| Compound | Symmetry | System | Functional | Result |
|---|---|---|---|---|
| ordered Mg0.25Hg0.75O | #215 | - | DFT (PBEsol) | density of electronic states g(E) within roughly 0.2 eV on either side of the Fermi level 0.246 states/eV per atom |
| Al3 V2 | #12 | -2% uniaxial strain along [001] | DFT (r2SCAN) | density of electronic states g(E) within roughly 0.2 eV on either side of the Fermi level 0.351 states/eV per atom; energy difference ΔE with respect to the unstrained lattice 3.127 meV atom⁻¹; uniaxial stress (tension positive) -3.419 GPa |
| C15 ZrCo2 | #227 | +1.6% uniaxial strain along [001], other dimensions held | DFT (PBEsol) | density of electronic states g(E) within roughly 0.2 eV on either side of the Fermi level 1.266 states/eV per atom; ħω_p (directional average) 3.812 eV; intraband plasma energy for polarisation parallel to the basal plane 3.796 eV; c-axis Drude plasma frequency 3.844 eV; ⟨ρλ⟩ (orientational average) 8.402 10⁻¹⁶ Ω m²; in-plane ρλ product 8.488 10⁻¹⁶ Ω m² |
| In1 Pd1 Sr1 Zn2 | #44 | - | OFR2 | density of electronic states g(E) within roughly 0.2 eV on either side of the Fermi level 0.530 states/eV per atom |
| GeSnS2Te2 | P3m1 | on the lattice of TiSnS2Te2 | rVV10 | density of electronic states g(E) within roughly 0.2 eV on either side of the Fermi level 0.565 states/eV per atom |
| LuTiN2 | R-3m | on the lattice of YTiN2 | DFT (r2SCAN) | density of electronic states g(E) within roughly 0.2 eV on either side of the Fermi level 0.366 states/eV per atom; ⟨v_F⟩ 5.244 10⁵ m/s; ħω_p (directional average) 5.160 eV; intraband plasma energy for polarisation parallel to the basal plane 5.182 eV; c-axis Drude plasma frequency 5.115 eV; ⟨ρλ⟩ (orientational average) 10.81 10⁻¹⁶ Ω m² |
| Ca1 Co2 Ge1 P1 | #107 | - | OFR2 | density of electronic states g(E) within roughly 0.2 eV on either side of the Fermi level 0.664 states/eV per atom |
| Ag1 Au1 Ti1 | #107 | - | MN15-L | density of electronic states g(E) within roughly 0.2 eV on either side of the Fermi level 0.466 states/eV per atom; ⟨v_F⟩ 3.689 10⁵ m/s; spin polarization around the Fermi energy 35.84 %; highest spin magnetic moment among all atomic sites 0.574 μ_B |
| ScTi2Zn6 | P6/mmm | - | AM05 | density of electronic states g(E) within roughly 0.2 eV on either side of the Fermi level 0.818 states/eV per atom |
| TaNbMoRh | F-43m | - | DFT (PBEsol) | density of electronic states g(E) within roughly 0.2 eV on either side of the Fermi level 0.970 states/eV per atom; ⟨v_F⟩ 3.516 10⁵ m/s; shear modulus (VRH average) 91.79 GPa; E_VRH 244.7 GPa; elastic tensor component C11 368.0 GPa; elastic tensor component C12 182.3 GPa |
| Ca3AlN3 | P4/mmm | - | hybrid DFT (HSE06) | density of electronic states g(E) within roughly 0.2 eV on either side of the Fermi level 0.131 states/eV per atom |
| Al3 Au4 Ti1 | #123 | - | DFT (PBEsol) | density of electronic states g(E) within roughly 0.2 eV on either side of the Fermi level 0.324 states/eV per atom; shear modulus (VRH average) 34.02 GPa; E_VRH 94.79 GPa; elastic tensor component C11 218.3 GPa; elastic tensor component C12 96.18 GPa; elastic tensor component C13 127.1 GPa |
| ordered W0.125Mo0.875 | #65 | - | r2SCAN+D3(BJ)-ATM | density of electronic states g(E) within roughly 0.2 eV on either side of the Fermi level 0.484 states/eV per atom |
| PdCu4 | I4/m | +1.5% uniaxial strain along [001] | DFT (PBEsol) | density of electronic states g(E) within roughly 0.2 eV on either side of the Fermi level 0.325 states/eV per atom; energy difference ΔE with respect to the unstrained lattice 0.707 meV atom⁻¹; uniaxial stress (tension positive) 1.266 GPa |
| Cu2 Ta1 Ti1 | #10 | - | DFT-LDA | density of electronic states g(E) within roughly 0.2 eV on either side of the Fermi level 0.770 states/eV per atom; ⟨v_F⟩ 3.963 10⁵ m/s |
| C1 Hf1 N1 Nb1 | #109 | - | optB88-vdW | density of electronic states g(E) within roughly 0.2 eV on either side of the Fermi level 0.308 states/eV per atom |
| Al1 Mg3 Rh4 | #123 | - | DFT (PBEsol) | density of electronic states g(E) within roughly 0.2 eV on either side of the Fermi level 0.465 states/eV per atom; shear modulus (VRH average) 77.14 GPa; E_VRH 196.2 GPa; elastic tensor component C11 237.9 GPa; elastic tensor component C12 101.7 GPa; elastic tensor component C13 101.4 GPa |
| Ge1 Nb1 Si5 Ta2 | #5 | - | DFT-LDA | density of electronic states g(E) within roughly 0.2 eV on either side of the Fermi level 0.366 states/eV per atom |
| Ca2Li3Ga | Cm | on the lattice of Ca2Au3Ga | PBEsol+D3(BJ) | density of electronic states g(E) within roughly 0.2 eV on either side of the Fermi level 0.671 states/eV per atom |
| SnGe | P-6m2 | - | LDA (VWN) | density of electronic states g(E) within roughly 0.2 eV on either side of the Fermi level 0.062 states/eV per atom |
| Pd3 Pt4 Si1 | #139 | +3.38% shear strain between [110] and [001] | TASK | density of electronic states g(E) within roughly 0.2 eV on either side of the Fermi level 0.910 states/eV per atom |
| Ga1 Ir1 Mg1 Ru1 | #216 | on the lattice of MgRuIrSn | DFT (PBEsol) | density of electronic states g(E) within roughly 0.2 eV on either side of the Fermi level 0.989 states/eV per atom; ⟨v_F⟩ 4.434 10⁵ m/s; ħω_p (directional average) 6.306 eV; ⟨ρλ⟩ (orientational average) 6.534 10⁻¹⁶ Ω m² |
| Bi1 Li1 Mg1 Pt1 | #216 | - | rev-vdW-DF2 | density of electronic states g(E) within roughly 0.2 eV on either side of the Fermi level 0.231 states/eV per atom; ⟨v_F⟩ 6.346 10⁵ m/s |
| InGa2N2As | Imm2 | -1.5% biaxial strain in the (001) plane | DFT-LDA | density of electronic states g(E) within roughly 0.2 eV on either side of the Fermi level 0.187 states/eV per atom; energy difference ΔE with respect to the unstrained lattice 3.374 meV atom⁻¹; average of the two in-plane principal stresses (tension taken as positive) -2.223 GPa |
| Hf2 In2 N1 | #166 | - | DFT (r2SCAN) | density of electronic states g(E) within roughly 0.2 eV on either side of the Fermi level 0.358 states/eV per atom |
| Au2 Cu1 In2 Sb1 | #115 | - | r2SCAN-L | density of electronic states g(E) within roughly 0.2 eV on either side of the Fermi level 0.334 states/eV per atom |
| Ag1 Cd2 Pt1 | #123 | on the lattice of Mg2PtAg | DFT-LDA | density of electronic states g(E) within roughly 0.2 eV on either side of the Fermi level 0.306 states/eV per atom; ⟨v_F⟩ 10.12 10⁵ m/s |
| Mo1 Se3 Te1 Zr1 | #156 | +3% shear strain between [1-100] and [0001] | rVV10 | density of electronic states g(E) within roughly 0.2 eV on either side of the Fermi level 0.381 states/eV per atom; energy difference ΔE with respect to the unstrained lattice 0.515 meV atom⁻¹; tangential stress 0.226 GPa |
| MnP-type NiSi | - | +2.25% uniaxial strain along [010] | AM05 | density of electronic states g(E) within roughly 0.2 eV on either side of the Fermi level 0.242 states/eV per atom; energy difference ΔE with respect to the unstrained lattice 1.964 meV atom⁻¹; uniaxial stress (tension positive) 2.424 GPa |
| AlTe | Fm-3m | -1.5% uniaxial strain along [001] | MS-PBEl | density of electronic states g(E) within roughly 0.2 eV on either side of the Fermi level 0.427 states/eV per atom; ⟨v_F⟩ 10.14 10⁵ m/s; energy difference ΔE with respect to the unstrained lattice 1.694 meV atom⁻¹; uniaxial stress (tension positive) -1.657 GPa |
| Pd1 Pt1 Si1 | #216 | - | revTPSS | density of electronic states g(E) within roughly 0.2 eV on either side of the Fermi level 0.456 states/eV per atom; ⟨v_F⟩ 6.314 10⁵ m/s |
| Ag2PtCuAl2 | C2 | on the lattice of Ir2PtCuAl2 | hybrid DFT (HSE06) | density of electronic states g(E) within roughly 0.2 eV on either side of the Fermi level 0.192 states/eV per atom |